Calculated properties

Formula, Symmetry, System, Functional, Result
BaSrCa2Sb2O, I4mm, -, r²SCAN+rVV10, hole conductivity effective mass (directional harmonic mean) 0.254 m0
BiTe2, C2/m, "sheet, 1 layer", HISS, electron affinity (EA) 4.14 eV